Computed values

1. SrNiZnGe2 (F222): DFT-r2SCAN calculated E_gap 0.00 eV
2. Ca2GeP2 (Cmc2_1), neutral Ge-site vacancy, 30-atom host supercell: DFT-r2SCAN mean radial displacement of the defect's first coordination shell (positive outward) 0.058 Å, maximum host-atom displacement 0.293 Å
3. GaAl2Sb3 (Cc): DFT-r2SCAN cell length a 7.548 Å, b-axis length 13.07 Å, lattice parameter c 7.548 Å, lattice angle β of the conventional cell 109.5 °
4. K2NaIrCl6 (I4/m), neutral Na on the K site, 30-atom host supercell: N12 calculated largest Eg near the Fermi energy 1.657 eV, calculated electronic gap between occupied and empty levels 1.657 eV
5. AuGaTe2 (P1), Cd substituting for Ga (next to 1 Au and 4 Te), 1 out of 8: PET-MAD-S 1.6+D3(BJ) (machine-learned potential) substitution energy E_sub -0.12 eV
6. ZrPdIn2, thin (001)-oriented layer, slab thickness of about 10 Å, indexed in the ordered cell, In atoms nearest the surface replaced with Tl: DFT-r2SCAN E_vac − EF 4.13 eV
7. RhCo3Sb12 (R-3), Pb substituting for Sb (next to 1 Co, 1 Rh and 2 Sb), 1 out of 24: DFT-r2SCAN (remark: doubtful) substitution energy E_sub 0.83 eV
8. CoPtCuAl5 (P4mm): DFT-PBEsol calculated E_gap 0.00 eV